Calculated properties

[G0W0@r2SCAN + r2SCAN+rVV10 relaxation energies] 2H-WSe2 (space group P63/mmc), Ru dopant on a W site (remark: less sure for a partly filled d or f shell; a lower state may be missing; not converged with the cell's size; not checked against measurements): E(0/-) - E_VBM = 1.32 eV
[r2SCAN+rVV10] a shorted capacitor of wurtzite Al0.67Sc0.33N (0001) between Al(111) electrodes, 8 cation planes thick, ordered alloy with zigzag chains of the rarer cation, fcc Al strained to fit the film, abrupt single-domain model, with 1/3 F added for each outermost cation at its top interface, polarized away from the top interface (remark: not checked against measurements; an electrode reconstructed): polarization along the film normal for the mid-film geometry at zero electric field, with respect to the layered hexagonal structure = 101.8 μC/cm2, electric displacement field (D) at the film midplane = 99.8 μC/cm2, out-of-plane strain εzz in the middle of the film (vs. bulk at the same in-plane lattice constants) = -0.4 %
[RPBE//r2SCAN+rVV10] surface obtained from bare a-InGaZnO4 by exchanging 1.7 O per nm² for 2 Cl apiece, removal of one surface atom as GaCl3(g), 1.16 nm² supercell (remark: not checked against measurements; an upper bound; one patch of a glass that a learned potential made): ΔE_rem (minimum over sites found, any ligands supplied by the surface) = 3.79 eV
[harmonic transition-state theory on rev-vdW-DF2] reaction Ru(acac)(CO)* → Ru(CO)* + acac* on Al-terminated RuAl(100), acac: acetylacetonate (remark: this method missed its lab check on barriers): log10(kf/s⁻¹) at 200 °C = 9.5, log10(kf/s⁻¹) at 300 °C = 10.4, log10(kf/s⁻¹) at 400 °C = 11.0, log10 of the reverse reaction rate per site in s⁻¹ at unit coverages and 300 °C = 13.1
[r2SCAN] In2O3 in the amorphous phase, In atom (bonded to 6 O at 2.13 to 2.30 Å), non-defective cell, melt-quench realization 1 (remark: such values missed their lab check, which had only other elements; a learned potential made the glass): ¹¹⁵In quadrupolar coupling constant C_Q = 104 MHz, asymmetry ηQ of the quadrupole coupling tensor = 0.50
[RPBE//rev-vdW-DF2] Mo(HBr)NBr2(ads) on β-Mo2N(001) (Mo/N-term.) (remark: the same calculation in rev-vdW-DF2 missed its lab check; a bond is so stretched that an adsorbate may be little more than its pieces; some starts fell apart, so it may be short-lived): formation energy taking Mo(s), HBr(g), NH3(g) and H2(g) as the reference states = -1.87 eV
[HSE06 + Boltzmann transport with a constant mean free path] YAl (space group Pm-3m), r2SCAN structure (remark: not checked against measurements): transverse ordinary magnetoresistance Δρ/ρ0 (three-axis mean, B × mean free path = 100 T·nm) = 0.66 %, transverse ordinary magnetoresistance Δρ/ρ0 (three-axis mean, B × mean free path = 1000 T·nm) = 39 %, orbital Δρ/ρ (B ∥ I, three-axis average, Bℓ = 100 T nm) = 0.073 %, orbital Δρ/ρ (B ∥ I, three-axis average, Bℓ = 1000 T nm) = 1.1 %
[PBE0-D4//rev-vdW-DF2] solid Zr(C14H25N2)2(NMe2)2 (C14H25N2 has SMILES CC(=NC1CCCCC1)[N-]C1CCCCC1), molecular solid, P21/c, 4 f.u. per primitive cell (remark: the same calculation in rev-vdW-DF2 missed its lab check on differences between like compounds): vibrationless sublimation energy Δ_subE at 0 K = 143.2 kJ/mol, sublimation enthalpy at 298 K from the static energy with a −2RT correction = 138.3 kJ/mol, change in D4 dispersion energy on sublimation (static, gas minus crystal) = 179.1 kJ/mol
[transition-state theory on rev-vdW-DF2//r2SCAN+rVV10] clean C54-TiSi2(001) surface, MoO2Cl2 adsorbed on a full inhibitor layer of ethanol (bound by EtOH → C2H5O* + H*; 5.1 per nm²), less one molecule per cell,, surface cell area 1.57 nm² (remark: not checked against measurements; the slab has a lower form; with estimated vibrations): Arrhenius desorption activation energy of the intact molecule at 400 °C = 1.36 eV, log10 k_des (k_des in s⁻¹) for desorption of the intact molecule at 250 °C = 4.7, log10 k_des (k_des in s⁻¹) for desorption of the intact molecule at 400 °C = 7.7, log10 k_des (k_des in s⁻¹) for desorption of the intact molecule at 550 °C = 9.5
[B2GP-PLYP-D3(BJ)//ωB97X-D3(BJ)] gas-phase dissociative ionization e⁻ + WO2(OiPr)2 → WO2(OiPr)⁺ + OiPr + 2 e⁻ (remark: not checked against measurements): thermodynamic threshold energy at 0 K = 13.23 eV
[LAK + Boltzmann transport with a constant mean free path] LiPtAl2 intermetallic (space group Fm-3m), r2SCAN lattice parameters and atomic positions (remark: the same calculation in r2SCAN missed its lab check): ordinary Hall coefficient R0 in the weak-field limit at 295 K (negative for electron-like carriers) = 2.35 ×10⁻¹⁰ m³/C
[optB88-vdW//rev-vdW-DF2] the reaction Ti(N(CH3)2)2Cl2(g) + 5/2 [AlI3]2(g) + 13/2 H2(g) → Al3Ti(s) + 2 AlCl(g) + 2 CH3NCH2(g) + 15 HI(g) (remark: this method missed its lab check, putting depositions too far uphill): reaction energy (electronic) = 22.50 eV, ΔG at 200 °C with each gas at 1 bar = 15.22 eV, ΔG at 300 °C with each gas at 1 bar = 13.91 eV, ΔG at 400 °C with each gas at 1 bar = 12.61 eV
[transition-state theory with Eckart tunneling on PBE0-D3(BJ)//ωB97X-D3(BJ)] the gas-phase protolysis ZrCl4 + CH3OH → Zr(CH3O)Cl3 + HCl (remark: the same calculation in ωB97M-V missed its lab check on rates): log₁₀[k∞(100 °C)/(cm³ molec⁻¹ s⁻¹)] = -13.9, log₁₀[k∞(200 °C)/(cm³ molec⁻¹ s⁻¹)] = -13.9, log₁₀[k∞(300 °C)/(cm³ molec⁻¹ s⁻¹)] = -13.8, log₁₀[k∞(400 °C)/(cm³ molec⁻¹ s⁻¹)] = -13.7
[HSE06 on r2SCAN geometries] (111) ISF in zb-Al0.75In0.25As (random alloy), segregation not included (remark: the same calculation in r2SCAN missed its lab check): stacking fault energy (SFE) = 22.1 mJ/m²
[r2SCAN ΔSCF on HSE06 geometries] amorphous Al2O3 on an amorphous InGa3Zn2O8 substrate, In atom (bonded to 6 O at 2.06 to 2.34 Å; 5.2 Å into the amorphous InGa3Zn2O8 from the interface) in a stack (remark: atoms' shifts narrowly missed their lab check; one small model of the interface): In 3d core-electron binding energy shift (ΔCEBE), with the a-InGa3Zn2O8 interior average set to zero = -0.34 eV
[RPBE + Boltzmann transport with electron-phonon scattering] Pd2Be intermetallic (space group I4/mmm) (remark: the same calculation in r2SCAN missed its lab check on Hall coefficients for a constant mean free path): normal Hall coefficient at 295 K (low field along a, negative for n-type conduction) = -0.790 ×10⁻¹⁰ m³/C, low-field ordinary Hall coefficient RH at 295 K for B ∥ c = 0.096 ×10⁻¹⁰ m³/C, ordinary Hall effect (OHE) coefficient averaged over orientations at 295 K (weak field, negative for electrons) = -0.495 ×10⁻¹⁰ m³/C, μ_Hall (295 K, e-ph scattering only, from direction-averaged quantities) = 13 cm² V⁻¹ s⁻¹
[DD-PBE0 on HSE06 geometries] monoclinic HfO2 (space group P21/c), F on O's site next to N on O's site, charge +1, spin 1/2, on the O site with 3 Hf at a mean 2.08 Å and the O site with 3 Hf at a mean 2.08 Å, about C1 symmetry, nucleus: Hf with 6 O at 2.03 to 2.24 Å and 1 N at 2.18 Å, 2.18 Å from the atom with the most spin (remark: this charge is never the stable one; the isotropic part lacks core polarization): isotropic hyperfine coupling constant of ¹⁷⁷Hf = -19.0 MHz, ¹⁷⁷Hf anisotropic hyperfine parameter b (A∥ = a + 2b) = -0.54 MHz
[HSE06] near-interface H interstitial in SiO2/Si(110), 1.5 Å on the Si side of interface 1, coordinated by 2 Si at charge +1 and by 1 Si at charge -1 (remark: one site in one model; a metastable level; its depth differs with its charge; this method missed its lab check; includes rebonding): E − Ev of Si for the vertical -1 → 0 transition = 0.25 eV, ionic relaxation energy in charge state 0 after a vertical transition from charge state -1 = 0.46 eV, ΔQ (0/-1) = 6.3 amu^½ Å
[rev-vdW-DF2] solid Zr(C8H13O3)4 (C8H13O3 has SMILES CC([O-])=CC(=O)OC(C)(C)C), molecular solid, I41/a, 2 f.u. per primitive cell (remark: this method missed its lab check on differences between like compounds; probably too high, as the crystal has no thermal expansion or disorder; a very soft mode may overstate the entropy and pressure): entropy of sublimation at 298 K and 1 bar = 326 J/(mol K)
[RPBE + Boltzmann transport] calcium copper germanide (CaCu2Ge2) (space group I4/mmm) (remark: the same calculation in r2SCAN missed its lab check): electron-phonon resistivity at 673 K along [100] = 33.8 micro-ohm cm, phonon-limited electrical resistivity along c at 673 K = 18.0 micro-ohm cm, directionally averaged electron-phonon resistivity at 673 K = 26.2 micro-ohm cm
[rev-vdW-DF2] MeSH adsorbed on Mo(110), with half a layer of O in threefold hollows (2×1), molecular adsorbate, areal density 0.89 nm⁻² (remark: not checked against measurements; at best metastable, as a reacted form is lower in r2SCAN+rVV10): adsorption energy (negative if bound) = -1.07 eV
[r2SCAN-D4//ωB97X-D3(BJ)] gas-phase dissociative ionization e⁻ + SiMe2(nPr) → SiMe2 + nPr⁺ (rearranged) + 2 e⁻ (remark: not checked against measurements): thermodynamic threshold energy at 0 K = 9.86 eV
[ωB97M-V//PBE0-D3(BJ)] gas-phase reaction Hf(NHtBu)4 → Hf(NH2)(NHtBu)3 + Me2C=CH2 (remark: not checked against measurements): reaction enthalpy change, ΔH_rxn (298 K) = 67.8 kJ/mol, ΔGr at 298 K and 1 bar = 5 kJ/mol, ΔGr at 500 K and 1 bar = -41 kJ/mol, ΔGr at 700 K and 1 bar = -87 kJ/mol
[PBEsol] Heusler InNi2Mg (space group Fm-3m): lattice parameter a = 6.097 angstrom [experiment: a = 6.167 Å (Cu2MnAl type)]
[transition-state theory on rev-vdW-DF2//r2SCAN+rVV10] clean (100)-oriented TiN surface, reaction [C4H12NSi]* + Mo(NtBu)2(NMe2)2 → NMe2* + [C4H12NSi]Mo(NtBu)2(NMe2)* (Mo(NtBu)2(NMe2)2 = bis(tert-butylimido)bis(dimethylamido)molybdenum) at a full inhibitor layer of bis(dimethylamino)dimethylsilane (bound by SiMe2(NMe2)2 → SiC4H12N* + C2H6N*; 1.1 per nm²), surface cell area 1.78 nm², p = 10 Pa (remark: not checked against measurements; its electronic state is in doubt; with estimated vibrations): log10 of the rate constant from the adsorbed state in s⁻¹ at 250 °C = -18.7
[LAK on r2SCAN geometries] amorphous Ga2O3, H atom (neighbours Ga at 1.77 Å (which has 4 O); nearest O at 1.86 and 2.54 Å) at interstitial H (charge 0; as H on metal; nearest metals Ga at 1.8 Å, Ga at 2.3 Å, Ga at 2.7 Å, Ga at 3.0 Å and Ga at 3.0 Å) (remark: a learned potential made the glass; this form is never the stable one in HSE06): isotropic ¹H HFCC = 907 MHz, ¹H A-tensor principal value (smallest by absolute value) = 899 MHz, intermediate-magnitude principal value of the ¹H hyperfine tensor = 908 MHz, ¹H A-tensor principal value (largest by absolute value) = 916 MHz
[r2SCAN + Boltzmann transport with a constant mean free path] scandium rhodium germanide (ScRhGe) (space group P-62m), r2SCAN lattice parameters and atomic positions (remark: this method missed its lab check; the mean Hall coefficient's sign depends on the scattering that is assumed; so anisotropic that a polycrystal's value can lie far from the mean): normal Hall coefficient at 295 K (low field along a, negative for n-type conduction) = 8.14 ×10⁻¹⁰ m³/C, low-field ordinary Hall coefficient RH at 295 K for B ∥ c = -51.4 ×10⁻¹⁰ m³/C, ordinary Hall effect (OHE) coefficient averaged over orientations at 295 K (weak field, negative for electrons) = -11.7 ×10⁻¹⁰ m³/C
[RPBE ΔSCF on r2SCAN+rVV10 geometries] NiAl(110) (clean surface), O atom (bonded to C, and to Al of the surface) of intact adsorbed HCOOH, adsorbate coverage of 1.08 per nm² (remark: not checked against measurements): O 1s XPS chemical shift referenced to O bonded to C in the free HCOOH molecule after addition of the adsorbate-free surface's work function = -3.54 eV
[B3LYP-D4/C-PCM] third transition state in the aqueous cleavage of the Sb-O bond of Sb(OH)2-OSb(OH)2 (a cluster model of the native oxide of a III-V compound of Sb) by water, 3 further explicit waters, in pure water, associative path; at this point: 2 H transfers: internuclear distance of the scissile Sb–O bond to the leaving group = 2.297 angstrom, imaginary frequency magnitude = 768 1/cm
[r2SCAN] N on O's site in amorphous In-Ga-Zn oxide (In:Ga:Zn = 1:4:1), at an O site originally bonded to Ga at 1.83 Å, Ga at 1.92 Å, Ga at 2.15 Å (remark: a learned potential made the glass; not checked against measurements, and a related check on crystals missed; one site in one model): ΔE for filling V_O with ½N2 (q = 0 → -1, EF = E_CBM, negative if favorable) = -0.45 eV, ΔE for filling V_O with ½N2 (q = +2 → -1, EF = E_CBM, negative if favorable) = -0.36 eV
[a collision-limit estimate on r2SCAN-D4//PBE0-D3(BJ)] gas-phase reaction ZnHF → ZnF + H (remark: not checked against measurements): maximum possible log10 k∞ at 200 °C, k∞ in s⁻¹ = -20.4, maximum possible log10 k∞ at 300 °C, k∞ in s⁻¹ = -14.0, maximum possible log10 k∞ at 400 °C, k∞ in s⁻¹ = -9.4
[r2SCAN+rVV10] α-cristobalite SiO2(101) with 4.9 single silanols per nm², band of the bend of OH bonded to Si (3 modes per cell) at the reacting site before the step O-HfCl3* + N2H4 → O-HfCl2(NHNH2)* + HCl (earlier: HfCl4 binds at O-H and loses Cl as HCl), 1.6 nm² cell (remark: such values missed their lab check in r2SCAN+rVV10): intensity-weighted mean harmonic frequency = 884 1/cm, harmonic freq. (deuterated, H → D) = 672 1/cm